Simulation summary

rhombohedral GeSn<sub>2</sub>S<sub>3</sub>Se<sub>3</sub> (R3, no. 146) / DFT-r2SCAN (remark: doubtful: it includes the strain energy of another functional's geometry) / formation energy per atom: -0.35 eV/atom
tetragonal ordered MgSe<sub>0.4</sub>Te<sub>0.6</sub> (I-4m2, no. 119) / vdW-DF-C09 / formation energy per atom: -1.02 eV/atom
tetragonal Ba<sub>2</sub>CrNbS<sub>4</sub>O<sub>2</sub> (I4/mmm, no. 139) / DFT (LDA) (remark: not the ground state; doubtful: it includes the strain energy of another functional's geometry) / formation energy per atom: -2.03 eV/atom
tetragonal Zr<sub>5</sub>TaAu<sub>2</sub> (P-4m2, no. 115) / PET-OMat-S (machine-learned potential) / formation energy per atom: -0.29 eV/atom
NaLiTe (F-43m) / DFT-PBEsol / formation energy per atom: -0.91 eV/atom
tetragonal ordered ZrW<sub>0.5</sub>Mo<sub>0.5</sub> (P4mm, no. 99) / DFT-PBEsol / formation energy per atom: 0.02 eV/atom
Pt7Al (Fm-3m) / r2SCAN+rVV10 / formation energy per atom: -0.35 eV/atom
tetragonal La<sub>3</sub>LuAg<sub>4</sub>O<sub>4</sub> (I4mm, no. 107) / DFT-PBEsol / formation energy per atom: -1.98 eV/atom
monoclinic BiIn<sub>3</sub>Se<sub>6</sub> (Pm, no. 6) / DFT (LDA) / formation energy per atom: -0.45 eV/atom
Ba2InRh3O8 (R3m) / DFT-r2SCAN / formation energy per atom: -1.63 eV/atom
tetragonal MoRh<sub>2</sub>Al (P4/mmm, no. 123) / PET-MAD-S 1.6 (machine-learned potential) / formation energy per atom: -0.60 eV/atom
Ta3Nb3As3SbP2 (C2) / DFT-HSE06 / formation energy per atom: -0.76 eV/atom